We ran r²SCAN+rVV10 on a surface O atom (bonded to 3 Mo, and to Hf of the adsorbate; 0.2 Å above the adsorbate-free surface's top heavy atom; one of 2 alike) beside intact adsorbed HfCp(NMe2)3 on Mo(110) with half a monolayer of O adsorbed at three-fold hollows in a (2×1) pattern (coverage 0.89 per nm²) (remark: at best metastable, as a reacted form is lower) and found that its shortest bond length O-Mo is 2.11 Å, its longest bond length O-Mo is 2.17 Å and its bond length O-Hf (to the adsorbate) is 2.43 Å.